First-principles data

crystal	space group	functional	result
triclinic CsPuSn2Br8	P-1	r²SCAN+rVV10	modulus of the Pu atomic spin moment with SO coupling 4.62 μ_B; net spin magnetisation including spin-orbit coupling 4.85 μB per formula unit
orthorhombic Na2SrOsO5	Immm	DFT (r2SCAN)	modulus of the Os atomic spin moment with SO coupling 0.70 μ_B